DFT results

compound & space group & theory & average distance from the Ru site to its first coordination shell [Å] \\
\hline
monoclinic Ru$_{3}$Ga$_{2}$Sb$_{2}$ & C2/m & PBE & 2.680 \\